Calculated properties

- a-SiO2 slab with 4.1 surface OH per nm², reaction O-H* + Hf(NMe2)4 → O-Hf(NMe2)3* + HNMe2 (Hf(NMe2)4 = tetrakis(dimethylamido)hafnium) at a full inhibitor layer of 1,3-diisopropylimidazol-2-ylidene (bound by IiPr + H* → C9H17N2*; 0.7 per nm²), 1.45 nm² cell, gas at 10 Pa: transition-state theory on ωB97M-V//r2SCAN+rVV10 (remark: not checked against measurements; one patch of a glass that a learned potential made; the slab has a lower form; with estimated vibrations) activation energy from the local Arrhenius slope for gaseous product desorption at 250 °C 0.55 eV, common logarithm of k_des in s⁻¹ for the volatile product at 250 °C 11.5
- β-Si3N4(0001) with mixed OH/NH termination (6.0 and 6.0 groups per nm², respectively), reaction O-H* + Hf(MeCp)2Me(OMe) → O-Hf(MeCp)2(OMe)* + CH4 (Hf(MeCp)2Me(OMe) = methoxo(methyl)bis(methylcyclopentadienyl)hafnium), 1.50 nm² cell, gas at 10 Pa: transition-state theory on rev-vdW-DF2//r2SCAN+rVV10 (remark: not checked against measurements; the slab has a lower form; with estimated vibrations) activation energy from the local Arrhenius slope for gaseous product desorption at 250 °C 0.13 eV, common logarithm of k_des in s⁻¹ for the volatile product at 250 °C 11.3